Q: What does r²SCAN give for MgCd3Se4 (space group P-43m)?
A: The E_form is -0.94 eV/atom.

Task: estimate the LDA result for LiCaCoH6 (space group F-43m).
Answer: average volume per atom 8.0 Å3/atom

Q: What does r²SCANh give for Sc2CS (space group R3m) (+2% biaxial strain in the (0001) plane, other dimensions held)?
A: The theoretical energy band gap is 0.95 eV.

Q: What does HSE06 give for YNi4Ga (space group Cmmm)?
A: The average volume per atom is 13.9 Å3/atom.

Q: What does r²SCAN+D3(BJ) give for Hf2S3Te (space group P3m1)?
A: The density of states within about 0.2 eV of the Fermi energy is 0.199 states/eV per atom.

Q: What does vdW-DF3-opt1 give for MgIn2 (space group Cmmm)?
A: The density of states within about 0.2 eV of the Fermi energy is 0.422 states/eV per atom.

Q: What does r²SCAN give for PbGe5P6 (space group Cm) (remark: doubtful: it includes the strain energy of another functional's geometry)?
A: The E_form is 0.07 eV/atom.

Task: estimate the PET-OMAD-S (machine-learned potential) result for HfZrB4 (space group P6/mmm).
Answer: bulk modulus K 222 GPa

Task: estimate the HSE12s result for TaIr (space group Cmmm).
Answer: density of states within about 0.2 eV of the Fermi energy 0.556 states/eV per atom and Fermi-surface average of vF 5.662 10⁵ m/s

Q: What does GGA-PBEsol give for RbTaSCl4 (space group C2) (+2% biaxial strain in the (010) plane, other dimensions held) (remark: without LO-TO splitting)?
A: The highest phonon wavenumber at q = 0 (without LO–TO splitting) is 464 1/cm.

Task: estimate the GGA-PBEsol result for Hf2GeSiO8 (space group Cmm2).
Answer: average volume per atom 10.4 Å3/atom

Q: What does PET-OMat-S (machine-learned potential) give for NiSbTe (space group Pmn21)?
A: The bulk modulus K is 79 GPa.

Task: estimate the LDA result for CoRh7 (space group Fm-3m) (remark: not the ground state).
Answer: magnetic moment 0.00 μB per atom

Q: What does HSE06 give for Cu2InScO4 (space group P2/m) (on the lattice of Cu2InAlO4)?
A: The theoretical energy band gap is 3.09 eV.

Q: What does PET-OMAD-S (machine-learned potential) give for PbF2 (space group Fm-3m)?
A: The bulk modulus K is 68 GPa.
In experiments on PbF2 (Fm-3m), the bulk modulus is 60.7 GPa (β).

Q: What does PET-MAD-S 1.6 (machine-learned potential) give for BaSrAuAs (space group F-43m)?
A: The longitudinal sound velocity vl (polycrystalline) is 3.229 km s⁻¹, the vt (polycrystal) is 1.822 km s⁻¹ and the θD from elastic constants is 194.8 K.

Task: estimate the r²SCAN result for Ga4NP2As (space group Cm) (+1.2% biaxial strain in the (001) plane).
Answer: frequency of the lowest Γ-point optical mode (negative values denote imaginary frequencies) 80.53 1/cm

Q: What does HSE06 give for YZn3As3 (space group P63/mmc)?
A: The D_calc is 5.593 g/cm³, the mean NN distance is 2.544 Å, the lattice constant a is 4.129 Å, the lattice constant c is 20.50 Å and the avg. 1NN shell distance (As site) is 2.499 Å.

Task: estimate the HSE06 result for CaZnSi (space group P4/nmm).
Answer: theoretical energy band gap 0.00 eV

Q: What does r²SCAN give for LiScCuAl (space group F-43m) (on the lattice of LiScAuAl)?
A: The mean NN distance is 2.772 Å and the mean distance between the copper site and the 8 closest atoms is 2.772 Å.

Task: estimate the GGA-PBEsol result for Pd6Ge2Si (space group P-62m) (on the lattice of Ni6Ge2Si).
Answer: e-ph resistivity at room temperature (I ∥ ab) 9.122 μΩ-cm, phonon-limited resistivity along the c axis at room temperature 6.367 μΩ-cm, λe-ph 0.191 and electron MFP at room temperature 20.33 nm

Task: estimate the rVV10 result for Zr3SeS5 (space group R3) (-1% biaxial strain in the (0001) plane).
Answer: frequency of the lowest Γ-point optical mode (negative values denote imaginary frequencies) 60.37 1/cm

Task: estimate the HSE06 result for Ti6GaSi (space group Pm-3).
Answer: frequency of the lowest Γ-point optical mode (negative values denote imaginary frequencies) 95.78 1/cm

Q: What does LDA give for TiGeO4 (space group I-4m2) (-1% biaxial strain in the (001) plane)?
A: The theoretical min. direct gap is 2.646 eV.

Q: What does r²SCAN give for rutile GeO2 (space group P42/mnm) (+1.6% uniaxial strain along [001], other dimensions held)?
A: The mean NN distance is 1.898 Å, the shortest Ge–X distance (X in the first shell) is 1.898 Å and the maximum distance from Ge to its first-shell neighbors is 1.910 Å.

Q: What does BEEF-vdW give for WSiGe (space group P3212)?
A: The average volume per atom is 14.5 Å3/atom.

Q: What does LDA give for MgGePN (space group I212121)?
A: The directionally averaged hole effective mass (harmonic mean) is 0.408 m_0, the G_VRH is 45.51 GPa, the polycrystalline Young's modulus (Hill) is 117.7 GPa, the highest phonon frequency at q = 0 for the cell used in the calculation is 617.1 1/cm, the excess enthalpy over a mechanical mixture of I-42d MgGeP2 and I-42d MgGeN2 is 190.1 meV per atom and the Poisson's ratio (Hill) is 0.293.

Q: What does r²SCAN+D3(BJ) give for LiSO3F (space group C2/m) (-1.5% biaxial strain in the (001) plane)?
A: The strain-induced change in total energy is 1.054 meV per atom and the mean biaxial stress (tension positive) is -0.923 GPa.

Task: estimate the GGA-PBEsol result for Ir3Si2 (space group P-3m1).
Answer: density of states within about 0.2 eV of the Fermi energy 0.204 states/eV per atom, G_VRH 112.9 GPa, polycrystalline Young's modulus (Hill) 296.8 GPa, elastic constant C11 440.8 GPa, elastic constant C12 196.1 GPa and elastic constant C13 212.2 GPa

Q: What does r²SCAN give for MgZn4SeTe4 (space group Imm2)?
A: The E_form is -0.69 eV/atom.

Task: estimate the r²SCAN result for ScAl3N4 (space group Amm2) (at 5 GPa) (remark: without LO-TO splitting).
Answer: highest phonon wavenumber at q = 0 (without LO–TO splitting) 762 1/cm

Task: estimate the PET-OMAD-S (machine-learned potential) result for NiGaSn (space group F-43m).
Answer: longitudinal sound velocity vl (polycrystalline) 4.420 km s⁻¹, vt (polycrystal) 2.279 km s⁻¹ and θD from elastic constants 295.5 K